Calculated properties

MACE-MPA-0 (machine-learned potential) gives Cd2AlPO2 (Cmc21) a Debye temperature derived from elastic moduli of 266.8 K. optB88-vdW predicts that rhombohedral zinc silicon nitride (R3m) has a Debye temperature derived from elastic moduli of 646.2 K. PET-OMat-S (machine-learned potential) gives orthorhombic ordered In₀.₂Ga₀.₈Sb (Imm2) a Debye temperature derived from elastic moduli of 226.2 K. MACE-MPA-0+D3(BJ) (machine-learned potential) gives monoclinic Sc₄GeO₈ (C2/m) a Debye temperature derived from elastic moduli of 518.9 K.